Computed values

According to HSE06, the Ag-Ga compound AgGa5 in #140 has a volume of 18.7 Å³/atom.